First-principles data

G0W0@r²SCAN, with spin-orbit coupling where it matters, averaged at 300 K, over all directions predicts that CdGe2Se (No. 31) (start: r²SCAN, carriers: electrons) has a mean electron mass by G0W0 of 0.06 mₑ. G0W0@r²SCAN, with spin-orbit coupling where it matters, averaged at 300 K, over all directions gives Sb4TeS5 (Pmn21) (start: r²SCAN, carriers: electrons) a mean electron mass by G0W0 of 0.61 mₑ. G0W0@r²SCAN, with spin-orbit coupling where it matters, averaged at 300 K, over all directions gives YMoB4 (No. 55) (start: r²SCAN, carriers: electrons) a mean electron mass by G0W0 of 0.51 mₑ. G0W0@r²SCAN, with spin-orbit coupling where it matters, averaged at 300 K, over all directions predicts that Ga2Al2C3 (No. 166) has a mean electron mass by G0W0 of 0.32 mₑ. G0W0@r²SCAN, with spin-orbit coupling where it matters, averaged at 300 K, over all directions gives ZnGa2SnAs4 (No. 121) (start: r²SCAN, carriers: electrons) a mean electron mass by G0W0 of 0.05 mₑ. G0W0@r²SCAN, with spin-orbit coupling where it matters, averaged at 300 K, over all directions gives PtSiS (No. 29) a mean electron mass by G0W0 of 0.31 mₑ. G0W0@r²SCAN, with spin-orbit coupling where it matters, averaged at 300 K, over all directions predicts that SrGe2O5 (P-1) (start: r²SCAN, carriers: electrons) has a mean electron mass by G0W0 of 0.34 mₑ. G0W0@r²SCAN, with spin-orbit coupling where it matters, averaged at 300 K, over all directions gives Ca2HfSnN4 (No. 166) (start: r²SCAN, carriers: electrons) a mean electron mass by G0W0 of 0.49 mₑ. G0W0@r²SCAN, with spin-orbit coupling where it matters, averaged at 300 K, over all directions gives HgGeS (No. 11) a mean electron mass by G0W0 of 0.20 mₑ. G0W0@r²SCAN, with spin-orbit coupling where it matters, averaged at 300 K, over all directions gives Cs2Pd3PtSe6 (No. 166) (start: r²SCAN, carriers: electrons) a mean electron mass by G0W0 of 0.78 mₑ. G0W0@r²SCAN, with spin-orbit coupling where it matters, averaged at 300 K, over all directions predicts that Al4As2S3 (No. 36) (start: r²SCAN, carriers: electrons) has a mean electron mass by G0W0 of 0.50 mₑ. G0W0@r²SCAN, with spin-orbit coupling where it matters, averaged at 300 K, over all directions gives WTeSe (P63mc) a mean electron mass by G0W0 of 0.53 mₑ.